First-principles data

r²SCAN predicts that HgZn3O4 (Pmn21) has a mass density of 7.33 g/cm^3, an energy relative to competing phases of 54 meV/atom and a cohesive energy per atom of 3.30 eV per atom.
Measurements on FeBiO3 (R3c) find a density of 8.39 g/cm³ (polycrystal, X-ray). r²SCAN gives β-FeBiO<sub>3</sub> (Pnma, no. 62) a mass density of 8.70 g/cm^3, an energy relative to competing phases of 31 meV/atom and a cohesive energy per atom of 4.55 eV per atom.
r²SCAN predicts that BaPdAs (P-6m2) has a mass density of 6.73 g/cm^3, an energy relative to competing phases of -43 meV/atom, a cohesive energy per atom of 4.07 eV per atom and a total DOS at the Fermi energy of 0.48 per eV per atom.
r²SCAN gives CuSbF<sub>6</sub> (Fm-3m, no. 225) a mass density of 3.79 g/cm^3, an energy relative to competing phases of 62 meV/atom and a cohesive energy per atom of 3.64 eV per atom.
r2SCAN+rVV10 predicts that Ag<sub>2</sub>Ba<sub>2</sub>Te<sub>3</sub> (C2/m, no. 12) has a mass density of 6.27 g/cm^3, an energy relative to competing phases of 32 meV/atom and a cohesive energy per atom of 3.84 eV per atom.
r2SCAN+rVV10 gives AlHf<sub>2</sub>Si<sub>2</sub> (Immm, no. 71) a mass density of 8.87 g/cm^3, an energy relative to competing phases of 14 meV/atom, a cohesive energy per atom of 6.04 eV per atom and a total DOS at the Fermi energy of 0.39 per eV per atom.
When SnCu2Te3 (cubic, F-43m) is measured, the density is 6.29 g/cm³ (X-ray density from lattice parameters). r2SCAN+rVV10 gives SnCu<sub>2</sub>Te<sub>3</sub> (Imm2, no. 44) a mass density of 6.16 g/cm^3, an energy relative to competing phases of 18 meV/atom and a cohesive energy per atom of 3.36 eV per atom.
Measurements on RbBC4N4 (I41/a) find a density of 1.764 g/cm³ (tetragonal, calculated from X-ray cell). r2SCAN+rVV10 predicts that RbBC4N4 (I41/a) has a mass density of 1.67 g/cm^3, an energy relative to competing phases of 601 meV/atom and a cohesive energy per atom of 5.56 eV per atom.